{"compound": "HgBa₂CuO₄", "space_group": "No. 123", "system": "Li-on-Cu substitution, 1 in every 4 substituted", "method": "MACE-MPA-0 (machine-learned potential)", "substitution energy [eV]": -2.06}
{"compound": "MgO", "system": "(110) slab, d_slab = 6.0 Å", "measured": "MgO (Fm-3m): mean surface energy = 1 J/m² (298 K)", "method": "MACE-MPA-0 (machine-learned potential)", "γ_surf [J m-2]": 2.02}
{"compound": "L12 PrPt3", "space_group": "Pm-3m", "method": "DFT (PBEsol)", "calculated electronic band gap [eV]": 0.00}
{"compound": "tetragonal Cu₂CdGeSe₄", "measured": "band gap = 1.29 eV (α, stannite type)", "method": "HSE06 hybrid DFT", "calculated electronic band gap [eV]": 0.83}
{"compound": "ordered Sb₂Se₀.₅Te₂.₅", "space_group": "No. 12", "system": "(010) slab, d_slab = 8.5 Å", "method": "DFT (PBE)", "electron affinity [eV]": 4.06}
{"compound": "LiNbO3-type LiTaO₃", "system": "(112̄0) slab, d_slab = 7.7 Å", "method": "r2SCAN meta-GGA", "valence band maximum below the vacuum level [eV]": 7.32}
{"compound": "MgInAlO₄", "space_group": "No. 160", "system": "neutral antisite Al on the In sublattice, supercell of 28 atoms", "method": "HSE06@PBE", "calculated widest DOS gap near the Fermi level E_F [eV]": 4.083, "calculated energy separation between the highest filled and lowest empty states [eV]": 4.083}
{"compound": "TaWS₂Se₂", "space_group": "No. 187", "method": "RPBE", "density of states within about 0.4 eV of the Fermi energy [states/eV per atom]": 0.357}
{"compound": "MgCd₅Te₆", "space_group": "No. 156", "method": "DFT (PBE)", "calculated widest DOS gap near the Fermi level E_F [eV]": 0.873, "calculated energy separation between the highest filled and lowest empty states [eV]": 0.873}
{"compound": "Hf2ZrS4Se2", "space_group": "Cm", "method": "r2SCAN+D3(BJ)", "directionally averaged hole effective mass (harmonic mean) [m_0]": 0.315, "mixing enthalpy with respect to C2/m Hf₃S₄Se₂ and C2/m Zr₃S₄Se₂ [meV atom⁻¹]": 1.441}
{"compound": "HfSSe", "space_group": "P3m1", "system": "neutral Se vacancy, 27-atom cell", "method": "r2SCAN+D3(BJ)", "mean outward relaxation of the nearest neighbours around the defect [angstrom]": 0.305, "maximum displacement of a host atom from its unrelaxed position [angstrom]": 0.305}
{"compound": "Pb3SnS4", "space_group": "P4/mmm", "system": "In substituting for Sn, 1 in 4", "method": "DFT (PBE)", "remark": "doubtful: it includes the strain energy of another functional's geometry", "substitution energy [eV]": 0.22}
{"compound": "CrCoCu", "space_group": "No. 44", "system": "(100) slab, d_slab = 3.7 Å", "method": "DFT (PBEsol)", "remark": "doubtful", "density of states within about 0.2 eV of the Fermi energy [states/eV per atom]": 1.288}
{"compound": "Cu2Sb-type MnAlGe", "space_group": "P4/nmm", "system": "(100) surface, 9.6 Å film", "method": "r2SCAN meta-GGA", "net magnetic moment μ [μ_B/atom]": 0.89}
{"compound": "AgCu2Al3", "space_group": "P2/m", "method": "r2SCAN meta-GGA", "density of states within about 0.2 eV of the Fermi energy [states/eV per atom]": 0.293}
{"compound": "ordered CuIn₀.₅Al₀.₅O₂", "space_group": "No. 12", "system": "(010) slab, d_slab = 4.6 Å", "method": "DFT (PBE)", "γ_surf [J m-2]": 0.90}
{"compound": "BiF₅", "space_group": "No. 87", "system": "Hf-on-Bi substitution, 1 in every 4 substituted", "method": "PBE+D3(BJ)", "unit-cell parameter a [angstrom]": 6.686, "c-axis length [angstrom]": 4.273, "average nearest-neighbor distance at the 6-coordinate dopant site [angstrom]": 2.039, "change in average atomic volume [%]": 0.389}
{"compound": "ordered Cs₀.₅K₀.₅CdCl₃", "space_group": "No. 225", "method": "MACE-MPA-0 (machine-learned potential)", "enthalpy of formation [eV/atom]": -1.56}
{"compound": "ordered In₀.₅Ga₀.₅P₀.₅As₀.₅", "space_group": "No. 1", "system": "neutral antisite As on the In sublattice (next to 3 As and 1 P), supercell of 24 atoms", "method": "DFT (PBE)", "mean outward relaxation of the nearest neighbours around the defect [angstrom]": -0.018, "maximum displacement of a host atom from its unrelaxed position [angstrom]": 0.057}
{"compound": "Pt2Mo-type VNi₂", "space_group": "No. 71", "system": "(001) slab, d_slab = 14.8 Å", "method": "r2SCAN meta-GGA", "remark": "doubtful: it includes the strain energy of another functional's geometry", "γ_surf [J m-2]": 2.99}
{"compound": "ordered MoSe₀.₇₅Te₁.₂₅", "space_group": "No. 8", "method": "rVV10", "unit-cell parameter a [angstrom]": 28.48, "cell parameter along the b axis [angstrom]": 3.507, "c-axis length [angstrom]": 6.067}
{"compound": "ordered Hf₀.₈Ti₀.₂C", "space_group": "No. 12", "system": "(100) slab, d_slab = 9.3 Å", "method": "DFT (PBE)", "work function φ [eV]": 3.78}
{"compound": "BaGaSn4", "space_group": "P3m1", "method": "SevenNet-0 (machine-learned potential)", "enthalpy of formation [eV/atom]": -0.32}
{"compound": "W₂MoCrN₄", "space_group": "No. 156", "system": "neutral antisite Cr on the Mo sublattice, 32 atoms per supercell, pure elements as reference", "method": "PET-OMat-S (machine-learned potential)", "E_f [eV]": -0.10}
{"compound": "Fe₅Co₂Pt₂Ni", "space_group": "No. 123", "method": "DFT (PBEsol)", "density of states within about 0.4 eV of the Fermi energy [states/eV per atom]": 0.882, "spin polarization near the Fermi level [%]": -48.79, "maximum site-projected spin moment [μB]": 2.747}
{"compound": "Si₃GeSn₂", "space_group": "No. 8", "method": "PET-OMAD-S (machine-learned potential)", "lowest zone-centre optic mode frequency (negative when imaginary) [1/cm]": 53.24}
{"compound": "TlPb", "space_group": "R-3m", "system": "(11-20) surface, 8.6 Å film", "method": "SevenNet-0 (machine-learned potential)", "γ_surf [J m-2]": 0.17}
{"compound": "rock-salt HfC", "space_group": "No. 225", "system": "(110) slab, d_slab = 6.5 Å", "measured": "HfC (phase not stated): mean surface energy = 2.13 J/m² (1723 K, multiphase equilibrium)", "method": "DFT (PBE)", "remark": "doubtful: it includes the strain energy of another functional's geometry", "γ_surf [J m-2]": 3.73}
{"compound": "ordered Mg₀.₅Cd₀.₅Ag", "space_group": "No. 225", "method": "DFT (PBE)", "density of states within about 0.4 eV of the Fermi energy [states/eV per atom]": 0.276}
{"compound": "Nb2Cr2CN", "space_group": "P21/m", "system": "(010) surface, 6.1 Å film", "method": "r2SCAN+rVV10", "remark": "doubtful: it includes the strain energy of another functional's geometry", "γ_surf [J m-2]": 3.56}
{"compound": "In2Al2P3As", "space_group": "Pm", "method": "DFT (PBEsol)", "density ρ [g/cc]": 3.992, "⟨d_NN⟩ [angstrom]": 2.440, "unit-cell parameter a [angstrom]": 7.008, "cell parameter along the b axis [angstrom]": 4.047, "c-axis length [angstrom]": 13.45, "lattice parameter β (conventional cell) [deg]": 100.0}
{"compound": "GaPO₄", "space_group": "No. 82", "system": "(100) slab, d_slab = 7.4 Å", "method": "DFT (PBEsol)", "electron affinity [eV]": 5.41}